Calculated properties

According to CCSD(T)//ωB97X-D3(BJ), the gas-phase dissociative ionization e⁻ + SbMe2Ph → SbMe2 + Ph⁺ + 2 e⁻ (remark: not checked against measurements) has a thermodynamic threshold (T = 0 K) of 11.24 eV. At the HSE06 on r2SCAN geometries level, an In atom (bonded to 6 O at 2.05 to 2.55 Å) in amorphous In-Ga-O with In:Ga = 1:5 (melt-quench model no. 3, without defects) (remark: such values missed their lab check, which had only other elements; a learned potential made the glass) shows a C_Q(¹¹⁵In) of 264 MHz. At the r2SCAN+rVV10 level, the band of the Ti-O stretch of OH bonded to Ga and Ti (mixed with the Ga-O stretch of O bonded to Ga and Ti; one mode per cell) at the reacting site after the step O-H* + TiCl4 → O-TiCl3* + HCl on OH-terminated amorphous InGaZnO$_4$ (6.9 OH nm⁻²) (slab model with a cell area of 1.2 nm²) (remark: one small patch, and a learned potential made the glass; the product may have lower forms) shows a mean bond length ⟨r⟩ of the stretching bonds of 2.027 angstrom, a Cartesian IFC between the bonded atoms in the bond direction of 6.7 eV/Å² and a portion of the band attributable to the stated motion of 34 %. At the HISS level, tungsten on the hafnium site near the a-HfO$_2$/1L-WSe$_2$ interface (a-HfO$_2$ side, 3.4 Å from interface 1, site with 6 O nearest neighbors) (remark: one site in one model; shallow levels aren't counted) shows a ground-state charge for an electron chemical potential at the VBM of monolayer WSe$_2$ of 2 e and a stable charge state with the Fermi level at the conduction band minimum of monolayer WSe$_2$ of 0.00 e. At the binary-encounter-Bethe (BEB) theory on G0W0 levels//ωB97X-D3(BJ) level, gaseous AsMe2(NEt2) (name: (diethylamino)dimethylarsine) (remark: this method missed its lab check) shows a maximum of the total ionization cross section σ$_{ion}$(E) for electron collisions of 25.4 Å². At the PBEsol ΔSCF on HSE06+D3(BJ) geometries level, an O atom (bonded to 2 Hf at 1.91 to 1.97 Å with an angle of 122°; 2.3 Å from the defect's centre; 1.2 Å into the amorphous HfO2 from the interface) at an O vacancy (charge +2; 3.1 Å into the amorphous HfO2 from the interface) in a stack of amorphous HfO2 on monolayer MoS2 (remark: atoms' shifts narrowly missed their lab check; one small model of the interface) shows an O 1s chemical shift relative to the same atom in the absence of the defect of 0.89 eV, a ΔE$_B$^initial(O 1s) vs. the same atom without the defect of 0.81 eV and a final-state relaxation contribution to the O 1s BE shift vs. the same atom with no defect of 0.08 eV. At the RPBE//rev-vdW-DF2 level, CH3CH adsorbed on Al/Cu-terminated θ-CuAl2(101) (remark: the same calculation in rev-vdW-DF2 missed its lab check) shows an E$_f$ (vs. CH$_4$(g), H$_2$(g)) of 2.37 eV. At the r2SCAN+rVV10 level, an O atom (bonded to H and C, and to Ta of the surface) of intact adsorbed EtCOOH on clean c-TaN(100) with a distorted structure (adsorbed at an areal density of 0.65/nm²) (remark: the thin slab distorts; the surface is metastable, as it has a lower form; at best metastable, as a reacted form is lower) shows an O–H bond length of 0.97 angstrom, an O–C bond length of 1.54 angstrom, an O(adsorbate)-Ta(surface) bond distance of 2.25 angstrom and a height above the topmost non-hydrogen atom of the adsorbate-free surface of 1.6 angstrom. According to r2SCAN ΔSCF on r2SCAN+rVV10 geometries, a surface O atom (bonded to Hf, and to Si of the adsorbate; accepting an H bond from O; 1.2 Å below the adsorbate-free surface's top heavy atom) beside intact adsorbed SiCl2 on amorphous HfO$_2$ surface at a coverage of 6.7 OH per nm² (adsorbed at an areal density of 0.84/nm²) (remark: its lab check passed, but had no case like this; one small patch, and a learned potential made the glass; a bond of the surface opens) has an O 1s core-level binding energy (CLBE, from the surface's pre-adsorption vacuum level, aligned to one measured peak) of 534.90 eV, an O 1s relative binding energy (substrate line set to zero) of 0.55 eV, an O 1s CLS in the initial-state approximation, relative to the substrate peak of 0.12 eV and a screening component of the substrate-referenced oxygen 1s binding-energy shift of 0.43 eV. According to RPBE on r2SCAN geometries, Rh impurity in elemental tantalum (Ta) (space group No. 229) (remark: the same calculation in r2SCAN missed its lab check on differences between solutes) has an equilibrium E$_a$ for diffusion via vacancies, from the ground-state site of 4.26 eV. According to r²SCAN, an O atom (bonded to 2 In, 1 Ga and 1 Zn; 2.85 Å from the defect) at an O vacancy with one H 2.3 Å away (charge -1; as H on metal; the missing O was bonded to 2 In and 1 Zn; the metals nearest to the vacant site are In at 1.6 Å, In at 1.8 Å, Zn at 2.3 Å, Zn at 2.8 Å and Zn at 3.3 Å) in amorphous In-Ga-Zn oxide (In:Ga:Zn = 2:1:2) (remark: such values missed their lab check; a learned potential made the glass; metals trap two of the electrons, and in HSE06 such forms are almost never as stable as charge +1) has a ¹⁷O C_Q of 2.41 MHz and an EFG asymmetry parameter η of 0.53. According to r2SCAN+rVV10, N,Cl-codoped monoclinic ZrO$_2$ (P21/c) with N on 3.12% and Cl on 3.12% of anion sites (relaxed lattice, Zr$_{32}$O$_{60}$N$_2$Cl$_2$ simulation cell) has an effective coordination number of Cl of 3.0 and a mean bond length of chlorine atoms of 2.529 angstrom. At the optB88-vdW//rev-vdW-DF2 level, the reaction Cu(P(CH$_3$)$_3$)* → Cu* + P(CH$_3$)$_3$* on Al/Cu-terminated η2-CuAl(001) (axes b < c < a) (remark: this method puts whole depositions too far uphill) shows a reaction energy with each species adsorbed separately of 0.28 eV. According to r2SCAN+rVV10, the ligand transfer F* + Al(CH3)3 → CH3* + AlF(CH3)2, which hands CH3 to a top In atom (originally bonded to 3 O and 3 F; already with 1 CH3 in place of as many F) on fluorinated (111) surface of cubic bixbyite In$_2$O$_3$, 3.4 F atoms/nm² (in-plane supercell area: 1.78 nm2) (remark: not checked against measurements; the reagent may bind far more strongly at the surface's O) has a ΔE$_{ads}$ before reaction (negative if bound) of -1.72 eV. According to HSE, the O interstitial near the SiO$_2$/4H-SiC(11$\bar{2}$0) interface (depth 1.7 Å in amorphous SiO$_2$ measured from interface 1, bonds to 1 O and 1 Si in the 0 charge state and to 2 Si in the -2 state) (remark: one site in one model) has a total spin magnetisation in charge state 0 of 0.00 μ_B, a nearest-neighbour distance of the O atom (O–O), q = 0 of 1.451 angstrom and an intrinsic atomic orbital (IAO) partial charge of O in charge state 0 of -0.50 e. At the LAK on r2SCAN geometries level, an O atom (neighbours Zn at 1.92 Å (which has 4 O), Zn at 1.93 Å (4 O), In at 2.08 Å (5 O); 2.77 Å from the defect) at an O vacancy holding one H (charge -1; as H on metal; the missing O was bonded to 3 In and 1 Zn; nearest metals In at 2.0 Å, In at 2.1 Å, Zn at 2.4 Å, Zn at 3.2 Å and Zn at 3.2 Å) in amorphous In-Ga-Zn oxide (In:Ga:Zn = 2:1:3) (remark: such values missed their lab check; a learned potential made the glass; it may ionize in a larger cell; metals trap two of the electrons, and in HSE06 such forms are almost never as stable as charge +1; includes a lasting rearrangement of the glass) shows a ¹⁷O C_Q of 3.58 MHz and an EFG asymmetry parameter η of 0.79. According to HSE06 ΔSCF on r2SCAN+rVV10 geometries, an N atom (in NH2; bonded to 2 H, and to Al of the surface) of the adsorbed product of the step NH3 → NH2* + H* (NH3 dissociates at a bond to H) on clean (0001) face of Al$_2$O$_3$ in the alpha phase (adsorbed at an areal density of 0.73/nm²) (remark: the product may have lower forms) has a N 1s core-level binding energy (CLBE, from the surface's pre-adsorption vacuum level, aligned to one measured peak) of 402.33 eV. According to r2SCAN+rVV10//rev-vdW-DF2, Ni(CH$_2$CHCH$_2$)$_2$* → Ni(CH$_2$CHCH$_2$)(CH$_2$CHCH)* + H* on the Si-terminated NiSi$_2$(111) surface with 5.2 CH$_2$CHCH$_2$/nm² preadsorbed (periodic surface cell of 1.15 square nanometres) (remark: the same calculation in rev-vdW-DF2 missed its lab check on clean surfaces' barriers; the layer has a lower arrangement that the search missed; the layer rearranges into a higher form than its reference, and a lower one may exist; the search may have missed a lower arrangement of the layer; it binds differently on the clean surface) has a transition-state energy relative to that on the clean surface, both referenced to the gas phase of 2.79 eV. At the r²SCAN level, titanium at the zinc position in zinc monoselenide (ZnSe) (charge +2, atom: Zn with 4 Se at 2.42 to 2.58 Å, 4.1 Å from the defect) shows a ground-state partial charge on zinc from Bader analysis of 0.80 e and a defect-induced change in the Bader charge on zinc of 0.00 e. At the ωB97X-D3(BJ) level, the insertion WCl$_5$(g) + SiHCl(g) → W(SiHCl$_2$)Cl$_4$(g) (remark: the bond is only partly broken in the product) shows a r_W–Cl (broken bond, product geometry) of 2.73 angstrom, a Mayer bond order of the broken W-Cl bond in the product of 0.31, a d(W–Si) of the new bond in the product of 2.49 angstrom, a W–Si Mayer bond order in the product (new bond) of 0.86, a d(Si–Cl) of the new bond in the product of 2.09 angstrom and a Si–Cl Mayer bond order in the product (new bond) of 0.99. According to HSE06-D3(BJ)//r2SCAN+rVV10, the etch step (*Ge)2(*GeH)Ge• + COF2(g) → (*Ge)2(*GeH)GeF + COF(g) (the dangling bond taking F from COF2) on H/Ge(100)-(2×1) with H-Ge-Ge-H dimers (lateral cell size: 1.28 nm²) (remark: not checked against measurements) has a ΔE$_{ads}$ prior to reaction (< 0 when bound) of -0.23 eV, a net energy change from isolated reactants to isolated products of 0.57 eV, a ΔE (separated reactants → adsorbed products) of 0.30 eV and an E$_{des}$ of the gaseous product of 0.27 eV. According to r2SCAN+rVV10, the band of the antisymmetric N-C stretch of CH3 bonded to N (mixed with the rock of CH3 bonded to N; the lower in wavenumber of 2 such; one mode per cell) at the reacting site before the step NMe2* + H* → HNMe2 (earlier: HNMe2 dissociates at a bond to H) on pristine Rh(111) slab (slab model with a cell area of 1.0 nm²) has a mean bond length ⟨r⟩ of the stretching bonds of 1.466 angstrom, a Cartesian IFC between the bonded atoms in the bond direction of 17.9 eV/Å² and a portion of the band attributable to the stated motion of 47 %. At the DD-PBE0 on HSE06 geometries level, hafnium at the aluminum position complexed with hafnium at the aluminum position in aluminium nitride (AlN) (charge 0, spin 1, about Cs symmetry, nucleus: Al with 4 N at 1.88 to 1.89 Å, 3.27 Å from the atom with the most spin, mean of 2 alike) (remark: the ground state is unsure; the isotropic part lacks core polarization) shows an isotropic ²⁷Al HFCC of 10.5 MHz and a ²⁷Al anisotropic hyperfine constant b (A∥ = a + 2b) of 0.77 MHz. According to harmonic transition-state theory on r2SCAN+rVV10//rev-vdW-DF2, the elementary step CH$_3$CH(CH$_3$)NCCH$_3$* + * → CH$_3$C(CH$_3$)NCCH$_3$* + H* on Ni$_2$Al$_3$(10$\bar{1}$1) with Al termination (remark: the same calculation in rev-vdW-DF2 missed its lab check on barriers) has a log10 k$_f$(200 °C) in s⁻¹ of 1.3, a log10 k$_f$(300 °C) in s⁻¹ of 3.4, a log10 k$_f$(400 °C) in s⁻¹ of 4.9 and a 300 °C reverse rate constant per site at unit coverages, log10(k/s⁻¹) of 6.0. At the r²SCAN level, an O atom (bonded to 2 Ga and 1 Zn; 3.78 Å from the defect) at interstitial H (charge -1; as H on metal; nearest metals Ga at 1.5 Å, Ga at 3.3 Å, Zn at 3.3 Å, Ga at 3.3 Å and Ga at 3.4 Å) in amorphous Ga-Zn oxide (Ga:Zn = 2:1) (remark: such values missed their lab check; a learned potential made the glass; usually not the lowest form at this charge; includes a lasting rearrangement of the glass) shows a ¹⁷O C_Q of 4.56 MHz and an EFG asymmetry parameter η of 0.70. At the ωB97M-V/SMD//B3LYP-D4 with no outer waters level, [Zn(C$_2$H$_3$O$_2$)$_3$(H$_2$O)$_3$]⁻ in aqueous solution (octahedral, singlet, ligand bound by 3 carboxyl O; ligand, in any protonation state: acetate) shows an orbital energy of the HOMO of -9.989 eV, a LUMO energy (may be a diffuse state) of 0.790 eV, a ΔG$_{solv}$ (implicit solvent) of -248.6 kJ mol⁻¹ and a magnitude of the dipole moment with the center of mass as origin of 1.87 D. At the r2SCAN+rVV10//rev-vdW-DF2 level, solid Fe(C13H15N2)2 (C13H15N2 has SMILES CC(C)(C)[N-]c1cccc2cccnc12) (molecular solid crystallizing in C2/c, primitive cell containing 4 formula units) (remark: the same calculation in rev-vdW-DF2 missed its lab check on differences between like compounds) shows a static-lattice sublimation energy of 173.9 kJ mol⁻¹ and a sublimation enthalpy at 298 K, estimated as the static lattice energy magnitude minus 2RT of 168.9 kJ mol⁻¹. At the RPBE on rescaled r2SCAN geometries level, an argon interstitial defect in OsAl (space group No. 221) (energetically preferred site, Ar surrounded by 4 Al and 2 Os, off-site Os host atoms, with respect to gas-phase Ar) (remark: not checked against measurements; the small cell strains the interstitial, raising its energy) shows a solution energy without ZPE correction of 12.38 eV and a ZPE-corrected solution energy (ZPE from r2SCAN) of 12.43 eV. At the rev-vdW-DF2 level, an ordered monolayer of the thiol C11H22S (R-SH → RS* + ½ H2, R = undec-10-enyl) on bare TiN(100) surface (molecular coverage 3.2 nm⁻², 2 per periodic cell) shows a number of gauche defects in the chains of 0 per cell, an average number of molecule–surface bonds of 2 per molecule and an average S–Ti bond length (molecule–surface) of 2.63 angstrom. At the r2SCAN+rVV10 level, the band of the antisymmetric C-H stretch of CH3 bonded to N (the higher in wavenumber of 2 such; 2 modes per cell) at the reacting site after the step SiMe3(NMe2) → SiMe3* + NMe2* on pristine β-Ga$_2$O$_3$(010) (slab model with a cell area of 1.4 nm²) (remark: not checked against measurements; the product may have lower forms) shows an infrared intensity I$_⊥$ (per cell, field perpendicular to the surface plane) of 4.9 km/mol. According to r2SCAN+rVV10//rev-vdW-DF2, the reaction of adsorbed Al(CH3CH(CH2)CH3)2 with adsorbed RuCl2(CO)3 to give adsorbed Al(CH3CH(CH2)CH3)2Cl and RuCl(CO)3 on the Al/Ru-terminated (110) surface of RuAl (remark: this method puts whole depositions too far uphill; the slab's lower magnetic state isn't used) has a reaction energy with each species adsorbed separately of -1.00 eV. According to LAK ΔSCF on r2SCAN geometries, an O atom (bonded to 3 Hf at 1.97 to 2.28 Å; 2.5 Å from the defect's centre; 4.2 Å into the amorphous HfO2 from the electrode's outer plane) at an O vacancy (2.2 Å into the amorphous HfO2 from the electrode's outer plane) in a stack of amorphous HfO$_2$ capacitor with TiN(001) electrodes (remark: atoms' shifts narrowly missed their lab check; one small model of the interface; the stack has a lower, rebuilt form; includes a wider rearrangement of the stack; atoms move off their sites; the oxide's binding energies are probably too high) has an O 1s core-electron binding energy (CEBE) from the Fermi level, with one-line calibration to experiment of 531.88 eV.